Computed values

hybrid DFT (HSE06) gives Si on Ge's site next to a vacancy of O in rutile GeO2 in P42/mnm (charge +1, spin 1/2, about C2v symmetry) (remark: this charge is never the stable one) an integrated spin density summed over all Ge sites of 0.53 electrons, an integrated spin density summed over all O sites of 0.45 electrons and an integrated spin density summed over all Si sites of 0.03 electrons.
transition-state theory with Eckart tunneling on r2SCAN-D4//ωB97X-D3(BJ) gives the gas-phase oxidative addition RhCl(CO)2 + PH3 → RhH(PH2)Cl(CO)2 (remark: the same calculation in ωB97M-V missed its lab check on rates; overstated, as the saddle lies below the reactants; may be far slower at low pressure; the pair may be trapped as a complex) a decadic logarithm of the reaction rate constant in cm³ per molecule per second at 100 °C in the high-pressure limit of -9.4, a decadic logarithm of the reaction rate constant in cm³ per molecule per second at 200 °C in the high-pressure limit of -9.4, a decadic logarithm of the reaction rate constant in cm³ per molecule per second at 300 °C in the high-pressure limit of -9.7 and a decadic logarithm of the reaction rate constant in cm³ per molecule per second at 400 °C in the high-pressure limit of -10.1.
transition-state theory with Eckart tunneling on PW6B95-D3(BJ)//ωB97X-D3(BJ) predicts that the gas-phase protolysis Si(CH3)3(NH2) + NH3 → Si(CH3)2(NH2)2 + CH4 (remark: the same calculation in ωB97M-V missed its lab check on rates) has a decadic logarithm of the reaction rate constant in cm³ per molecule per second at 100 °C in the high-pressure limit of -41.1, a decadic logarithm of the reaction rate constant in cm³ per molecule per second at 200 °C in the high-pressure limit of -35.4, a decadic logarithm of the reaction rate constant in cm³ per molecule per second at 300 °C in the high-pressure limit of -31.7 and a decadic logarithm of the reaction rate constant in cm³ per molecule per second at 400 °C in the high-pressure limit of -29.0.
PBEsol on HSE06 geometries predicts that a pair made of a Mg atom occupying a Si lattice site and a Sc atom occupying a Si lattice site in 4H-silicon carbide (4H polytype, charge -1, spin 1, on the hexagonal site of Si and the quasi-cubic site of Si, about C1 symmetry, nucleus: Si with 4 C at 1.85 to 1.89 Å, 3.44 Å from the atom with the most spin) (remark: the ground state is unsure; the isotropic part lacks core polarization) has an isotropic hyperfine interaction with the ²⁹Si nucleus of 8.96 MHz and an axial component b of the ²⁹Si hyperfine tensor (A∥ = a + 2b) of -0.67 MHz.
r2SCAN+rVV10 gives perovskite KNbO3 ((110) film at -2% biaxial strain, space group Amm2, pseudocubic axes a ≤ b) (remark: not checked against measurements; from finite fields, so perhaps 2-3% low) an ion-clamped dielectric constant in the a direction of 4.89, an optical dielectric constant along the b axis of 4.89 and a high-frequency dielectric constant along c of 5.28.
optB88-vdW//rev-vdW-DF2 predicts that CH3CH(CH3)OH adsorbed on Ir(111) precovered with 1.9 (EtCp) per nm² (1.61 nm² cell) (remark: the same calculation in rev-vdW-DF2 missed its lab check on clean surfaces) has an energy of adsorption (negative = exothermic) of -0.83 eV.
DD-PBE0 on HSE06 geometries predicts that a Rh atom occupying an Al lattice site in corundum (alumina) (charge +1, spin 1/2, about C1 symmetry, nucleus: Al with 6 O at 1.83 to 2.01 Å, 2.84 Å from the atom with the most spin) has a ²⁷Al nuclear quadrupole coupling constant (NQCC) of -2.58 MHz and a Voronoi spin population of the atom of 0.001 electrons.
DFT (r2SCAN) predicts that an O atom (bonded to 1 In and 2 Ga; 2.50 Å from the defect) at interstitial H (charge -1; as H on metal; nearest metals Ga at 1.6 Å, Ga at 2.2 Å, Ga at 2.6 Å, In at 2.8 Å and Ga at 3.1 Å) in non-crystalline In-Ga oxide of metal composition In:Ga = 1:2 (remark: not checked against measurements; a learned potential made the glass; usually not the lowest form at this charge; without the cell's charged background, about 0.2 eV higher per unit of positive charge; with the core hole its sign may differ) has an O 1s BE shift (initial state only) vs. mean O BE of the defect-free film of -0.24 eV and an O 1s binding energy shift in the initial-state approximation, relative to the same atom without the defect of -0.12 eV.
LAK on r2SCAN geometries gives an O atom (bonded to 3 In and 1 Zn; 2.73 Å from the defect) at an O vacancy with one H 6.0 Å away (charge -1; as H on metal; the missing O was bonded to 1 In and 2 Ga; the metals nearest to the vacant site are In at 2.0 Å, Zn at 2.3 Å, Ga at 2.5 Å, Ga at 3.0 Å and In at 3.1 Å) in amorphous In-Ga-Zn oxide (In:Ga:Zn = 2:3:1) (remark: such values missed their lab check; a learned potential made the glass; it may ionize in a larger cell; metals trap two of the electrons, and in HSE06 such forms are almost never as stable as charge +1) an electric quadrupole coupling constant C_Q of the O-17 nucleus of -1.94 MHz.
hybrid DFT (HSE06) predicts that a pair made of a C atom occupying an O lattice site and a La atom occupying a Hf lattice site in monoclinic hafnium oxide (3-fold Hf-coordinated O site, mean distance 2.08 Å, total magnetic moment 0 μB for q = +3 and 1 μB for q = +2) (remark: it has rearranged away from the named sites) has a trap level Et − Ev (+3/+2) of 3.05 eV and a trap depth Ec − Et (+3/+2) of 2.67 eV.
G0W0@ωB97X-D3(BJ)//ωB97X-D3(BJ) predicts that gaseous W(CF3)Cl5 (name: pentachloro(trifluoromethyl)tungsten) (remark: not checked against measurements) has a negative of the energy of occupied level 7 relative to vacuum, counted from the highest, degenerate levels grouped of 13.4 eV, a negative of the energy of occupied level 8 relative to vacuum, counted from the highest, degenerate levels grouped of 13.7 eV, a negative of the energy of occupied level 9 relative to vacuum, counted from the highest, degenerate levels grouped of 14.3 eV, a negative of the energy of occupied level 10 relative to vacuum, counted from the highest, degenerate levels grouped of 14.4 eV, a negative of the energy of occupied level 11 relative to vacuum, counted from the highest, degenerate levels grouped of 14.7 eV and a negative of the energy of occupied level 12 relative to vacuum, counted from the highest, degenerate levels grouped of 15.2 eV.
r2SCAN+rVV10 + transition-state theory with a kT/h prefactor gives an O_3≡Si• defect near the SiO2/Si(001) interface (model 2) (2.6 Å into the amorphous SiO2 from interface 1, total charge 0, reaction: Si-H + H2S → Si-SH + H2) (remark: one path at one site in one model; not checked against measurements) a common logarithm of the forward rate coefficient in s⁻¹, with zero-point correction, at 125 °C of -17.7, a common logarithm of the forward rate coefficient in s⁻¹, with zero-point correction, at 400 °C of -4.9, a log10 k_−1 (k_−1 in s⁻¹, reverse step, ZPE-corrected) at 125 °C of -16.1 and a log10 k_−1 (k_−1 in s⁻¹, reverse step, ZPE-corrected) at 400 °C of -4.0.